Calculated properties

crystal	system	method	remark	result
silanol-terminated SiO2(101) in the α-cristobalite structure, α_OH = 4.9 OH/nm² (single silanols only)	reaction O-H* + SiH3(NSi2H6) → O-SiH3* + disilazane (first ligand exchange), 1.63 nm² slab cell	RPBE//r2SCAN+rVV10	r2SCAN+rVV10 missed its lab check on barriers	transition-state energy relative to the adsorbed state 0.98 eV; ΔE_TS with reactants at infinite separation as reference 1.17 eV; reverse activation barrier measured from the adsorbed final state 1.32 eV; max(E_j − E_i) over all states i and later states j of the reaction path, including the desorbed state 1.17 eV
clean Si(100)-p(2×2) with buckled dimers	reaction Si3H8 → SiH(SiH3)2* + H*, lateral cell area: 1.18 nm²	rev-vdW-DF2//r2SCAN+rVV10	r2SCAN+rVV10 missed its lab check on barriers; a lower path may exist; an unconfirmed saddle; the saddle may be that of another motion	ΔE‡ (from the adsorbed state) 0.12 eV; ΔE‡ relative to the separated reactants -0.66 eV